{"compound": "a-SiO₂ slab with 4.1 surface OH per nm²", "system": "reaction O-H* + MoO2Cl2 → O-MoO2Cl* + HCl at a full inhibitor layer of bis(dimethylamino)dimethylsilane (bound by SiMe2(NMe2)2 + H* → SiC4H12N* + C2H7N; 2.1 per nm²), A = 1.45 nm², P = 10 Pa", "method": "transition-state theory on r2SCAN+rVV10", "remark": "not checked against measurements; one patch of a glass that a learned potential made; the slab has a lower form; with estimated vibrations", "log10 of the net rate per site in s⁻¹ at 250 °C, for this reaction in the absence of competing ones": 0.0, "log10 of the net rate per site in s⁻¹ at 400 °C, for this reaction in the absence of competing ones": -0.1, "log10 of the net rate per site in s⁻¹ at 550 °C, for this reaction in the absence of competing ones": -0.2}